Computed values

When a Ge dangling bond back-bonded to three Ge atoms near the GeO₂/Ge(001) interface (0.9 Å into the Ge from interface 1, total charge 0, reaction: Ge-H → bare Ge + H on a nearby anion) is calculated with HISS + transition-state theory with a kT/h prefactor (remark: one path at one site in one model; not checked against measurements), the decadic logarithm of the forward rate constant in 1/s, corrected for zero-point energy, at 125 °C is 2.9 and the decadic logarithm of the forward rate constant in 1/s, corrected for zero-point energy, at 400 °C is 7.2.